Calculated properties

1. In1 Na1 Te4 Zn2 [I-42m]: an optimally tuned hybrid (PBE-based, with a spin-orbit correction) theoretical Eg^dir − Eg (optimally tuned hybrid) 0.00 eV
2. Cu1 Lu1 O2 [P6_3/mmc]: an optimally tuned hybrid (PBE-based, with a spin-orbit correction) theoretical Eg^dir − Eg (optimally tuned hybrid) 0.18 eV
3. Nd2 O5 Pd1 Pt1 [P4_1]: an optimally tuned hybrid (PBE-based) (remark: 4f levels left out) theoretical Eg^dir − Eg (optimally tuned hybrid) 0.05 eV, SR exact-exchange weight from optimal tuning 24.2 %, position variance ⟨r²⟩ − ⟨r⟩² of the tuning Wannier function 1.54 Å²
4. wurtzite boron phosphide [P6_3mc]: an optimally tuned hybrid (PBE-based) theoretical Eg^dir − Eg (optimally tuned hybrid) 1.88 eV, SR exact-exchange weight from optimal tuning 22.5 %, position variance ⟨r²⟩ − ⟨r⟩² of the tuning Wannier function 2.80 Å²
5. dysprosium fluorosulfide [P4/nmm]: an optimally tuned hybrid (PBE-based) (remark: 4f levels left out) theoretical Eg^dir − Eg (optimally tuned hybrid) 0.00 eV, SR exact-exchange weight from optimal tuning 30.4 %, position variance ⟨r²⟩ − ⟨r⟩² of the tuning Wannier function 2.70 Å²
6. Al1 In1 O6 Zn3 [R3m]: an optimally tuned hybrid (PBE-based, with a spin-orbit correction) theoretical Eg^dir − Eg (optimally tuned hybrid) 0.00 eV
7. Al1 As2 Ga1 Ge1 Si1 [P3m1]: an optimally tuned hybrid (PBE-based, with a spin-orbit correction) theoretical Eg^dir − Eg (optimally tuned hybrid) 0.00 eV
8. Br1 Cu3 K2 S2 [R-3m]: an optimally tuned hybrid (PBE-based, with a spin-orbit correction) theoretical Eg^dir − Eg (optimally tuned hybrid) 0.00 eV
9. Ca1 Pb1 Se2 [R-3m]: an optimally tuned hybrid (PBE-based, with a spin-orbit correction) theoretical Eg^dir − Eg (optimally tuned hybrid) 0.00 eV
10. F5 K1 Na1 Nb1 O1 [Pna2_1]: an optimally tuned hybrid (PBE-based, with a spin-orbit correction) theoretical Eg^dir − Eg (optimally tuned hybrid) 0.00 eV
11. Se2 Te1 Th1 [P2_1/m]: an optimally tuned hybrid (PBE-based, with a spin-orbit correction) theoretical Eg^dir − Eg (optimally tuned hybrid) 0.06 eV
12. Sc3Al5O12 [Ia-3d]: an optimally tuned hybrid (PBE-based) theoretical Eg^dir − Eg (optimally tuned hybrid) 0.03 eV, SR exact-exchange weight from optimal tuning 32.2 %, position variance ⟨r²⟩ − ⟨r⟩² of the tuning Wannier function 1.00 Å²
13. CuCdZnAlTe4 [Pc]: an optimally tuned hybrid (PBE-based, with a spin-orbit correction) theoretical Eg^dir − Eg (optimally tuned hybrid) 0.00 eV
14. Li2AlBTe4 [I-4]: an optimally tuned hybrid (PBE-based, with a spin-orbit correction) theoretical Eg^dir − Eg (optimally tuned hybrid) 0.12 eV
15. Ag2 O4 Si1 Zn1 [Pc]: an optimally tuned hybrid (PBE-based, with a spin-orbit correction) theoretical Eg^dir − Eg (optimally tuned hybrid) 0.10 eV
16. Ca2 Mo2 O12 Rb3 V1 [C2/c]: an optimally tuned hybrid (PBE-based, with a spin-orbit correction) theoretical Eg^dir − Eg (optimally tuned hybrid) 0.03 eV
17. Ge1 Ru1 Se1 [Pmn2_1]: an optimally tuned hybrid (PBE-based, with a spin-orbit correction) theoretical Eg^dir − Eg (optimally tuned hybrid) 0.23 eV
18. Al1 Cu1 Mg2 S4 [Pmn2_1]: an optimally tuned hybrid (PBE-based, with a spin-orbit correction) theoretical Eg^dir − Eg (optimally tuned hybrid) 0.00 eV
19. C4 Cd1 N8 Zn3 [C2]: an optimally tuned hybrid (PBE-based, with a spin-orbit correction) theoretical Eg^dir − Eg (optimally tuned hybrid) 0.50 eV
20. As1 Hg1 Mo1 P1 Se2 [P3m1]: an optimally tuned hybrid (PBE-based, with a spin-orbit correction) theoretical Eg^dir − Eg (optimally tuned hybrid) 0.00 eV
21. In2GaSiS3 [P-3m1]: an optimally tuned hybrid (PBE-based, with a spin-orbit correction) theoretical Eg^dir − Eg (optimally tuned hybrid) 0.00 eV
22. CaInF3 [R3m]: an optimally tuned hybrid (PBE-based, with a spin-orbit correction) theoretical Eg^dir − Eg (optimally tuned hybrid) 0.49 eV
23. iridium diphosphide [Fdd2]: an optimally tuned hybrid (PBE-based, with a spin-orbit correction) theoretical Eg^dir − Eg (optimally tuned hybrid) 0.50 eV
24. Cs2 Hg1 Si1 Te4 [C2]: an optimally tuned hybrid (PBE-based, with a spin-orbit correction) theoretical Eg^dir − Eg (optimally tuned hybrid) 0.28 eV
25. scandium tantalate [P2_1/c]: an optimally tuned hybrid (PBE-based, with a spin-orbit correction) theoretical Eg^dir − Eg (optimally tuned hybrid) 0.00 eV
26. Hf3 K2 O8 [P2_1/m]: an optimally tuned hybrid (PBE-based, with a spin-orbit correction) theoretical Eg^dir − Eg (optimally tuned hybrid) 0.00 eV
27. InPSe2S2 [C2]: an optimally tuned hybrid (PBE-based, with a spin-orbit correction) theoretical Eg^dir − Eg (optimally tuned hybrid) 0.30 eV
28. xenotime yttrium phosphate [I4_1/amd]: an optimally tuned hybrid (PBE-based, with a spin-orbit correction) theoretical Eg^dir − Eg (optimally tuned hybrid) 0.17 eV
29. Tl2ReTcS4 [P1]: an optimally tuned hybrid (PBE-based, with a spin-orbit correction) theoretical Eg^dir − Eg (optimally tuned hybrid) 0.22 eV
30. Al1 Cd2 Na1 Te4 [Pmn2_1]: an optimally tuned hybrid (PBE-based, with a spin-orbit correction) theoretical Eg^dir − Eg (optimally tuned hybrid) 0.00 eV
31. Al4 As3 Sb1 [Pmn2_1]: an optimally tuned hybrid (PBE-based, with a spin-orbit correction) theoretical Eg^dir − Eg (optimally tuned hybrid) 0.00 eV
32. Hf1 O4 Sn1 [Cmmm]: an optimally tuned hybrid (PBE-based, with a spin-orbit correction) theoretical Eg^dir − Eg (optimally tuned hybrid) 0.00 eV